DFT results

crystal	symmetry	case	theory	remark	result
CsLiCdO2	C2/m	-	HSE	-	calculated energy gap 2.89 eV
CaAuLi	Imm2	lattice fixed to that of CaAuAg	GGA-PBEsol	-	DOS near EF (about ±0.2 eV) 0.471 states/eV per atom
Nb2VZn	P4/mmm	-	r²SCAN	-	crystal density 7.919 g cm⁻³; average nearest-neighbor distance ⟨dNN⟩ 2.731 Å; cell parameter a 3.246 Å; unit-cell edge length c 6.012 Å; average of the 14 shortest interatomic distances from the V site 2.910 Å
Hf2Mn3Ga	R-3m	-0.5% (0001) biaxial strain	GGA-PBEsol	without LO-TO splitting	top zone-centre optical mode 351 cm^-1
AuLaO2	R-3m	-	optPBE-vdW	without LO-TO splitting	top zone-centre optical mode 604 cm^-1
CsSrF3 (cesium strontium fluoride)	R-3c	-	r²SCAN	-	volume per atom 21.4 Å³/atom
Ca4BiTe2Cl	I4/mmm	-	LDA (VWN)	-	calculated Eg^dir 1.058 eV
PtSnS	Pca21	-	AM05	-	formation energy -0.54 eV atom⁻¹